Calculated properties

Crystal, Space group, Case, Method, Remark, Highest optical phonon frequency at Γ [cm-1]
MoN, P63/mmc, +1% uniaxial strain along [0001], hybrid DFT (HSE06), without LO-TO splitting, 635